{"compound": "SrAg2SiSe4", "space_group": "I222", "method": "r2SCAN+rVV10", "formation energy E_f of the most favorable swap defect between two different elements [eV]": 0.93}
{"compound": "NaCuZrS3", "space_group": "Cmcm", "method": "HSE06", "formation energy E_f of the most favorable swap defect between two different elements [eV]": 1.83}
{"compound": "KGaSb4", "space_group": "Pnma", "method": "r2SCAN+rVV10", "formation energy E_f of the most favorable swap defect between two different elements [eV]": 1.22}
{"compound": "Sc2InC", "space_group": "P63/mmc", "method": "r2SCAN", "formation energy E_f of the most favorable swap defect between two different elements [eV]": 2.61}
{"compound": "Ca3Ir2Ga2", "space_group": "Pbcm", "method": "r2SCAN", "formation energy E_f of the most favorable swap defect between two different elements [eV]": 0.74}
{"compound": "TbRhAs", "space_group": "Pnma", "method": "r2SCAN", "remark": "another defect is cheaper", "formation energy E_f of the most favorable swap defect between two different elements [eV]": 2.57}
{"compound": "NbCuSi", "space_group": "Pnma", "system": "elements: metals", "method": "r2SCAN", "formation energy E_f of the most favorable swap defect between two different elements [eV]": 1.72}
{"compound": "BaTm2S4", "space_group": "Pnma", "method": "r2SCAN", "formation energy E_f of the most favorable swap defect between two different elements [eV]": 2.62}
{"compound": "Ti3Ga2N", "space_group": "P4132", "method": "r2SCAN", "formation energy E_f of the most favorable swap defect between two different elements [eV]": 3.12}
{"compound": "NiRhGa", "space_group": "C2/m", "method": "r2SCAN", "formation energy E_f of the most favorable swap defect between two different elements [eV]": -0.02}
{"compound": "YRu2Si2", "space_group": "I4/mmm", "method": "r2SCAN", "formation energy E_f of the most favorable swap defect between two different elements [eV]": 3.66}
{"compound": "LaMg4Al2", "space_group": "Cmmm", "method": "r2SCAN", "formation energy E_f of the most favorable swap defect between two different elements [eV]": 0.60}
{"compound": "Y3NiAl3Ge2", "space_group": "P-62m", "method": "r2SCAN", "formation energy E_f of the most favorable swap defect between two different elements [eV]": 1.21}
{"compound": "MgIn2S4", "space_group": "Fd-3m", "method": "r2SCAN", "formation energy E_f of the most favorable swap defect between two different elements [eV]": 0.22}
{"compound": "D03-ordered Fe3Al", "method": "r2SCAN", "formation energy E_f of the most favorable swap defect between two different elements [eV]": -0.26}
{"compound": "Fe6Ga2Al", "space_group": "P-3m1", "system": "elements: metals", "method": "r2SCAN", "formation energy E_f of the most favorable swap defect between two different elements [eV]": -0.01}